Simulation summary

* NbVO$_{5}$ (space group P4/n): r2SCAN+U, of the electrons alone, at long wavelengths birefringence magnitude 0.298, refraction index 2.242
* Ca$_{2}$BN$_{2}$ (space group R-3m): r2SCAN V/N 20.9 Å3/atom